Simulation summary

At the r²SCAN molecular dynamics level, a recoiling In atom in InGaAs2 (CuAu-ordered zinc blende structure, bonded to 4 As, 144-atom cell at 0 K, kicked about 3° off [111], 2° from pointing at a bonded neighbour, on a line that passes 0.1 Å from the As atom 2.6 Å ahead, one trajectory after a recoil of 10.9 eV) shows a number of vacant As sites left of 1, a number of vacant Ga sites left of 0.00, a number of vacant In sites left of 0.00, a number of atoms left out of place (interstitial, shifted or on another element's site) of 2, a number of atoms that took a like atom's site of 0.00 and a final distance of the struck atom from its site of 0.7 Å.